[HSE06] half-Heusler MgNiSb, r2SCAN-relaxed structure: ballistic conductance per unit area across the (001) plane = 0.711 ×10¹⁵ S/m², ballistic conductance per unit area across the (110) plane = 0.699 ×10¹⁵ S/m², ballistic conductance per unit area across the (111) plane = 0.741 ×10¹⁵ S/m²
[harmonic transition-state theory on optB88-vdW//rev-vdW-DF2] CH2NH* fragmentation step giving CH2* + NH* on an Mo(321) slab (remark: the same calculation in rev-vdW-DF2 missed its lab check on barriers): log10 k_fwd (s⁻¹) at 200 °C = 6.8, log10 k_fwd (s⁻¹) at 300 °C = 8.0, log10 k_fwd (s⁻¹) at 400 °C = 8.8, log₁₀(k_−1/s⁻¹), reverse step, per site with θ = 1 for each reacting adsorbate, T = 300 °C = -0.2, log10 of the reaction probability per incident gas molecule at 300 °C = 0.0
[optB88-vdW on rev-vdW-DF2 geometries] bare anatase TiO2(101), ordered monolayer of the thiol C11H24OS (R-SH → RS* + H*, R = 11-hydroxyundecyl, H* on a surface anion) (remark: not checked against measurements; a small difference, which magnifies errors; at one density or more, protons moved, so the layer isn't quite the equation's product): incremental reaction energy per added molecule (2.58 → 3.45 nm⁻², negative if exothermic) = -1.8 eV, incremental reaction energy per added molecule (3.45 → 5.17 nm⁻², negative if exothermic) = -2.4 eV
[PBE0-D3(BJ)//ωB97X-D3(BJ)] removal of one chlorine atom from an isolated NbF3Cl2 molecule to leave NbF3Cl (remark: not checked against measurements): ΔE_diss(0 K) = 3.42 eV
[LDA on r²SCAN+rVV10 geometries] Hf in place of Al at the 180° domain wall on (10-10) in wurtzite AlN, the zigzag inversion boundary IDB*, at +2% biaxial strain across the polar axis, charge +1, one defect per 93 Å² of wall, wall moving held flat (remark: not checked against measurements; uncorrected for its images' field, which can attract the wall): energy barrier for the domain wall to step through the defect in the easier direction = 2.114 eV, barrier to the wall stepping through the defect in the less favorable direction = 2.156 eV, ΔE_barrier for the DW to pass the defect, overall, easier direction = 2.447 eV, overall barrier to wall passage through the defect, higher-barrier direction = 2.490 eV
[r²SCAN+rVV10] hydroxylated monoclinic ZrO2(-111), with 4.5 bridging OH per nm², surface O atom (bonded to 2 Zr, and to Zr of the adsorbate; 0.4 Å below the adsorbate-free surface's top heavy atom) beside the adsorbed product of the step (O)2Zr(C5H5)(NMe2)* + H2O → (O)2Zr(C5H5)(OH)* + HNMe2 (earlier: ZrCp(NMe2)3 binds at O-H and loses NMe2 as HNMe2, then the grafted group loses NMe2 as HNMe2 to another O-H), coverage 0.75 per nm² (remark: the product may have lower forms): shortest O–Zr bond = 2.13 angstrom, longest O-Zr bond distance = 2.19 angstrom, O(surface)-Zr(adsorbate) bond distance = 2.08 angstrom
[r²SCAN] θ-Al2O3, H_{i} migration, path: the lowest for long-range travel along one line, charge -1 (remark: not checked against measurements): migration energy barrier = 1.33 eV, migration volume (positive if pressure raises the barrier) = 0.6 Å³, slope of migration energy vs. tensile biaxial strain in the (001) plane = -26 meV/%, dE_m/dε (uniaxial stress ∥ [100], tensile ε > 0) = 99 meV/%
[PBEsol] monoclinic P21/c HfO2 with 3.12% cation-site Ni doping and 1.56% of O sites vacant for charge compensation, fully relaxed, single Hf31NiO63 SQS (remark: not checked against measurements): orientationally averaged ε∞ = 4.98
[PBEsol] OH-terminated amorphous SiO2 (4.1 OH nm⁻²), band of the O-H stretch of hydrogen-bonded OH bonded to Si (the 2nd highest in wavenumber of 3 such; one mode per cell) at the reacting site before the step O-H* + SiMe3Cl → O-SiMe3* + HCl, lateral cell size 1.5 nm² (remark: not checked against measurements; one small patch, and a learned potential made the glass; rough, from few k-points): sum of the two in-plane components of the infrared intensity per cell = 470 km/mol
[HSE06] B-Ta2O5, arsenic at the tantalum position: nearest-neighbour As–O distance, charge state -2 = 1.77 angstrom, As off-site displacement, q = -2 = 0.25 angstrom
[r²SCAN with HSE06 band edges] hexagonal La2O3 (P-3m1), H on O's site, on the 1a site with 6 La + 6 O neighbours at a mean 2.94 Å (remark: a lower state may be missing; a further charge may be stable; this method missed its lab check): highest stable defect charge state = 1 e
[RPBE] atomic F/Ru(10-10), clean surface, coverage of 1.09 nm⁻² (remark: the same calculation in r2SCAN+rVV10 missed its lab check): E_ads (negative for stable adsorption) = -4.06 eV, adsorption energy referenced to half a gas-phase F2 molecule = -3.07 eV
[one-shot HSE06 on r²SCAN+rVV10 orbitals and geometries] (001)-oriented freestanding β-Ga2O3 (C2/m) film 6 cation layers thick, 2×1 slab with NH3 adsorbed on both sides, 1 per 37 Å² on each, indexed to a 12.2 × 3.0 × 5.8 Å cell (remark: this method missed its lab check; sensitive to the arrangement of H; the k-mesh can miss a band edge): ionization energy from the bulk VBM averaged over both surfaces = 7.55 eV
[PBEsol ΔSCF on r²SCAN+rVV10 geometries] clean C54-TiSi2(001), Cl atom (in Cl4Ta; bonded to Ta, and to Ti of the surface; Cl-Ta 2.43 Å, Cl-surface Ti 2.43 Å; one of 2 alike) of reacted TaCl5 (split into Cl4Ta (on Si and Ti) and Cl (on Ti)), surface coverage 0.64 nm⁻² (remark: not checked against measurements; the thin slab distorts; the surface is metastable, as it has a lower form; other products may be lower): core-level shift (CLS) of Cl 2p3/2, after addition of the surface's pre-adsorption work function, with respect to the mean over the distinct Cl atoms bound to Ta in the free TaCl5 molecule = -2.72 eV
[LAK on r²SCAN geometries] a-InGaO (In:Ga = 1:1), Ga atom (bonded to 4 O; 3.76 Å from the defect) at interstitial H (charge +1; as a hydroxyl; nearest metals Ga at 2.4 Å, In at 2.7 Å, In at 2.8 Å, Ga at 3.1 Å and Ga at 3.3 Å) (remark: such values missed their lab check; a learned potential made the glass): ⁷¹Ga C_Q = 8.2 MHz
[rev-vdW-DF2] cleavage of chlorine from surface-bound AlCl3, with AlCl2 and Cl both staying adsorbed, on Al3Ta(110) terminated by aluminum (remark: this method puts whole depositions too far uphill): ΔEr (each adsorbed species calculated separately) = 0.48 eV